We ran DFT-r2SCAN on InMg5Y6 (space group Cmmm) and found that its single-crystal elastic constant C44 is 50.2 GPa, its single-crystal elastic constant C55 is 49.9 GPa and its single-crystal elastic constant C66 is 13.6 GPa.